Simulation summary

Within r²SCAN, a (010)-oriented slab of Mg<sub>3</sub>In<sub>2</sub>Ga (about 14 Å thick ({110} on the underlying tetragonal axes)) is found to have a work function of 3.86 eV. the MnGaGe (001) surface (I4/mmm) (23.0 Å film) was studied in GGA-PBEsol, where its work function equals 4.78 eV. Within r²SCAN+SOC, the Mg<sub>6</sub>PtAg<sub>2</sub> (10-10) surface (P-3m1) (4.1 Å film) (remark: doubtful) is found to have a work function of 3.41 eV. the Cu<sub>3</sub>In (100) surface (I4/mmm) (7.6 Å film) was studied in HSE (remark: doubtful), where its work function equals 4.37 eV. Within HSE, a (100)-oriented slab of Au<sub>6</sub>AgIn<sub>2</sub> (about 9 Å thick, with Sn for the outermost In) is found to have a work function of 4.45 eV. Within HISS, the (11-20) surface of Bi2AsSe (R-3m) (10.2 Å film) (remark: doubtful) is found to have a work function of 4.27 eV. the Co<sub>4</sub>Pd<sub>3</sub> (010) surface (Immm) (8.8 Å film) was studied in GGA-PBEsol, where its work function equals 4.92 eV. the BaSrMgPd (11-20) surface (R3m) (4.6 Å film) was studied in TASK, where its work function equals 2.11 eV. The (100) surface of Ca3Ag2 (P4/mbm) (16.0 Å film) was studied in GGA-PBEsol, where its work function equals 2.97 eV. Within HSE, the Mn<sub>2</sub>B (010) surface (Fddd) (3.5 Å film) is found to have a work function of 3.46 eV. The (110) surface of Y2PdAg (P4/mmm) (9.9 Å film) was studied in HSE, where its work function equals 3.11 eV. The (100) surface of SrIrBN (P4/nmm) (16.9 Å film) was studied in HSE12, where its work function equals 3.71 eV. Within v2-sregTM, the SrAgAl<sub>2</sub>Si (010) surface (Imm2) (4.4 Å film) is found to have a work function of 3.53 eV. the Nb<sub>5</sub>Te<sub>4</sub> (101) surface (I4/m) (6.8 Å film) was studied in GGA-PBEsol, where its work function equals 3.93 eV. Within r²SCAN, the Ba<sub>2</sub>Sr<sub>3</sub>Pd (100) surface (Immm) (4.4 Å film) is found to have a work function of 2.48 eV. Within HSE, the (001) surface of Ca2Ni (Cmcm) (6.0 Å film) is found to have a work function of 2.41 eV. the Zr<sub>4</sub>Al (110) surface (I4/m) (19.8 Å film) was studied in HSE, where its work function equals 3.34 eV. The (010) surface of Sc2NiAs (Amm2) (5.5 Å film) was studied in LDA, where its work function equals 4.02 eV. the Sr<sub>3</sub>Cu<sub>2</sub>Ge<sub>3</sub> (110) surface (Cmcm) (7.9 Å film) was studied in vdW-DF3-opt1, where its work function equals 3.25 eV. Within HSE, the Bi<sub>2</sub>SbTe (10-10) surface (R-3m) (4.0 Å film) is found to have a work function of 4.68 eV. Within r²SCAN+SOC, the ZrPtGe (11-20) surface (P6<sub>3</sub>mc) (8.6 Å film) is found to have a work function of 4.52 eV. the Mg<sub>2</sub>GaAl<sub>2</sub> (100) surface (P2/m) (13.0 Å film) was studied in HSE (remark: doubtful), where its work function equals 3.67 eV. Within HSE, the RuPdGa<sub>2</sub> (110) surface (P4/mmm) (4.3 Å film) is found to have a work function of 4.81 eV. the Sc<sub>2</sub>FeAl<sub>4</sub>Ge<sub>2</sub> (100) surface (I4/mmm) (4.0 Å film) was studied in EV93, where its work function equals 3.72 eV.